Calculated properties

AsIn in F-43m, biaxial tension, εxx = εyy, σzz = 0, z ⊥ (111) by r²SCAN (remark: not checked against measurements) → ideal biaxial strength (first peak of the true stress) 10.1 GPa, engineering biaxial strain at the peak stress 20 %, ratio of the ideal strength to the biaxial modulus 0.083